Calculated properties

Within vdW-DF2, Br₆K₂V(110) surface (space group C2/m) (11.7 Å film) is found to have a surface energy of 0.18 J/m2. N_O (2-fold site) in Ca₃Ga₂O₆ (space group I4/mmm) (16.7% N) was studied in r2SCAN+D3(BJ)-ATM, where its computed widest gap near the Fermi level equals 1.490 eV and its computed gap between filled and empty levels equals 0.000 eV. Within DFT-HSE06, Ni₅Si₂(010) surface (space group Cccm) (11.0 Å film) is found to have a density of states within about 0.2 eV of the Fermi level of 0.370 states/eV per atom. Within DFT-r2SCAN, a neutral Pd vacancy (site 2 of 3) in Pd3CuZn (space group Cmcm) (30-atom cell, from the pure elements) is found to have a formation energy of 1.40 eV. Within vdW-DF-cx, Ni_Fe in FePTa₄ (space group P4/mcc) (1 in 4) is found to have a density of states within about 0.4 eV of the Fermi level of 0.794 states/eV per atom. Within DFT-HSE06, AlCo₂Mo (space group Fm3̄m) is found to have a density of states within about 0.2 eV of the Fermi level of 0.322 states/eV per atom, a spin polarisation near the Fermi level of 96.74 % and a largest spin moment on one atom of 1.535 μB. A neutral Te vacancy in KCrSeTe (space group R3m) (28-atom cell) was studied in PBEsol+DMFT, where its largest lasting moment of a d shell in the paramagnet equals 3.917 μB and its largest instantaneous moment of a d shell equals 4.043 μB. Within DFT-r2SCAN, Ga_Co (next to 12 Co) in AlCo₇ (space group Fm3̄m) (1 in 28) is found to have a substitution energy of -0.36 eV. Within DFT-HSE06, Cs₃PS₃ (space group R3m) is found to have a lattice constant a of 11.15 Å and a lattice constant c of 6.928 Å. S₂Sc₅Se₂Si (space group C2/m) was studied in PET-MAD-S 1.6 (machine-learned potential), where its shear modulus (Hill average) equals 57.73 GPa, its Young's modulus (Hill average) equals 141.1 GPa, its highest zone-centre vibration of the computed cell equals 394.7 cm⁻¹, its energy of mixing from Sc5SiSe4 and Sc5SiS4 in the I4/m structure equals 10.12 meV/atom, its Poisson's ratio (Hill average) equals 0.222 and its longitudinal speed of sound in a polycrystal equals 6.305 km/s. Co substituting for Cu (site 1 of 2) in Ba2YCu4O8 (space group Cmmm) (25% Co) was studied in rev-vdW-DF2, where its density of states within about 0.4 eV of the Fermi level equals 0.337 states/eV per atom and its spin polarisation near the Fermi level equals -36.01 %. Within vdW-DF2, Hg_Al in AlSb₃Zr₅ (space group P6₃/mcm) (1 in 4) is found to have a density of states within about 0.4 eV of the Fermi level of 0.515 states/eV per atom. Y3ScPt4Ag4 (space group Cm) was studied in DFT-r2SCAN, where its density equals 10.64 g/cm³, its mean distance to the nearest neighbour equals 2.806 Å, its lattice constant a equals 9.046 Å, its lattice constant b equals 11.12 Å, its lattice constant c equals 5.245 Å and its β of the conventional cell equals 115.6 °. Cd2TeSe (space group Pmc21) was studied in DFT-HSE06, where its lattice constant a equals 4.495 Å, its lattice constant b equals 7.770 Å, its lattice constant c equals 7.347 Å, its density equals 5.583 g/cm³, its mean distance to the nearest neighbour equals 2.711 Å and its mean distance from Te to its 4 nearest neighbours equals 2.828 Å. Co₄Ga₃Zn(110) surface (space group P4/mmm) (10.0 Å film) was studied in PET-OMat-S (machine-learned potential), where its surface energy equals 1.52 J/m2. Within DFT (LDA), Ga substituting for Sn in Fe2MnSnN (space group P4/mmm) (25% Ga) is found to have a largest spin moment on one atom of 0.123 μB. Within r2SCAN+SOC, AuPd₂Se₃ (space group P3̄m1) is found to have a density of states within about 0.4 eV of the Fermi level of 0.336 states/eV per atom. Ti_V in a sheet of PtS₆V₂ (1 in 6) was studied in vdW-DF2 (remark: doubtful), where its work function equals 6.02 eV. Ba₂CaRuSe₆ (space group C2/m) was studied in DFT-r2SCAN, where its net magnetic moment equals 0.00 μB/atom. Within DFT-HSE06, Al_Zn in MgO₂Zn (space group P4/nmm) (1 in 8) is found to have a computed widest gap near the Fermi level of 3.380 eV and a computed gap between filled and empty levels of 0.000 eV. In experiments on Mg0.5Zn0.5O (alloy), the band gap is 4.5 eV (film, metastable solid solution). Within N12, Ti2NbSb (space group P4/mmm) is found to have a density of states within about 0.4 eV of the Fermi level of 0.808 states/eV per atom. Within DFT-PBEsol, BeZn3Te4 (space group P-43m) is found to have a computed band gap of 1.77 eV. Within DFT-PBEsol, Au₂Y₃Zn₃(010) surface (space group Cmcm) (10.3 Å film) is found to have a work function of 3.24 eV. Neutral W_V (5-fold site) in S₅Te₃V₂W₂ (space group Pm) (24-atom cell, from the pure elements) was studied in PET-OMAD-S (machine-learned potential) (remark: doubtful: it includes the strain energy of another functional's geometry), where its formation energy equals 0.40 eV. A neutral Cd vacancy (site 1 of 2) in Cd2Zn4SeTe5 (space group P3m1) (36-atom cell, from the pure elements) was studied in DFT-PBEsol, where its formation energy equals 1.81 eV. AgIn₄ (space group I4/mmm) was studied in WC, where its volume equals 23.6 Å³/atom. Within DFT-PBEsol, a film, in (001) orientation, of NbTi₂ (about 13 Å thick, with Hf for the outermost Ti) is found to have a density of states within about 0.2 eV of the Fermi level of 1.585 states/eV per atom. Nb substituting for Al in PdAl (space group P213) (1 in 16) was studied in DFT (LDA), where its density of states within about 0.4 eV of the Fermi level equals 0.224 states/eV per atom. A 2D sheet of Bi₂Sb₄SeTe₈ (space group C2/m) (1 layer) was studied in rVV10, where its formation energy equals -0.09 eV/atom. Pt_Ir (4-fold site) in B₂Ir₅Mg₂Ti (space group P4/mbm) (1 in 20) was studied in BEEF-vdW, where its density of states within about 0.4 eV of the Fermi level equals 0.218 states/eV per atom. Pb₂SSe₂Sn(100) surface (space group Imm2) (8.4 Å film) was studied in DFT-PBEsol, where its electron affinity equals 3.63 eV. Within DFT-HSE06, Fe_Ag in hcp Ag (1 in 36) is found to have a density of states within about 0.4 eV of the Fermi level of 0.238 states/eV per atom, a spin polarisation near the Fermi level of -5.33 % and a largest spin moment on one atom of 3.728 μB.